First-principles data

Calculations on BiLi₃S₃ (space group Pmn2₁, No. 31) with r2SCAN+rVV10 yield a conduction-band effective mass of 0.31 m_0.